At the HSE06 on r2SCAN geometries level, an In atom (bonded to 5 O; 3.76 Å from the defect) at an O vacancy holding one H (charge -1; as H on metal; the missing O was bonded to 2 In and 1 Ga; nearest metals In at 1.4 Å, In at 2.1 Å, Ga at 2.7 Å, Ga at 3.2 Å and Zn at 3.2 Å) in InGaZnO4 (amorphous, low density, 5.53 g/cm³) (remark: such values missed their lab check, which had only other elements; a learned potential made the glass; it may ionize in a larger cell; metals trap two of the electrons, and in HSE06 such forms are almost never as stable as charge +1) shows a ¹¹⁵In quadrupolar coupling constant C_Q of -246 MHz. According to DFT (r2SCAN), an In atom (bonded to 5 O and 1 H; to 6 O without the defect; 2.00 Å from the defect) at an O vacancy holding one H (charge -1; as H on metal; the missing O was bonded to 3 In; nearest metals In at 1.5 Å, In at 2.2 Å, Ga at 2.5 Å, In at 2.7 Å and In at 3.5 Å) in amorphous InGaZnO_x (In/Ga/Zn molar ratio 3/1/2) (remark: such values missed their lab check, which had only other elements; a learned potential made the glass; it may ionize in a larger cell; metals trap two of the electrons, and in HSE06 such forms are almost never as stable as charge +1; includes a lasting rearrangement of the glass) has a ¹¹⁵In quadrupolar coupling constant C_Q of 143 MHz and a quadrupolar asymmetry parameter ηQ of 0.79. At the LAK on r2SCAN geometries level, an In atom (bonded to 5 O; 3.07 Å from the defect) at interstitial H (charge +1; as a hydroxyl; nearest metals In at 2.4 Å, In at 2.5 Å, In at 2.6 Å, Ga at 3.1 Å and In at 3.1 Å) in amorphous InGaZnO_x (In/Ga/Zn molar ratio 3/1/1) (remark: such values missed their lab check, which had only other elements; a learned potential made the glass) shows a ¹¹⁵In quadrupolar coupling constant C_Q of -210 MHz. According to LAK on r2SCAN geometries, an In atom (bonded to 5 O; 2.53 Å from the defect) at interstitial H (charge +1; as a hydroxyl; nearest metals In at 2.5 Å, In at 2.6 Å, In at 2.9 Å, In at 3.1 Å and In at 3.3 Å) in In2O3 in the amorphous state (remark: such values missed their lab check, which had only other elements; a learned potential made the glass; the structure isn't a minimum in HSE06) has a ¹¹⁵In quadrupolar coupling constant C_Q of 332 MHz. At the DFT (r2SCAN) level, an In atom (bonded to 5 O and 1 H; to 6 O without the defect; 2.30 Å from the defect) at an O vacancy holding one H (charge +1; as H on metal; the missing O was bonded to 4 In; nearest metals In at 2.0 Å, In at 2.3 Å, In at 2.6 Å, In at 2.6 Å and In at 3.5 Å) in amorphous InGaZnO_x (In/Ga/Zn molar ratio 4/1/1) (remark: such values missed their lab check, which had only other elements; a learned potential made the glass) shows a ¹¹⁵In quadrupolar coupling constant C_Q of 122 MHz and a quadrupolar asymmetry parameter ηQ of 0.42.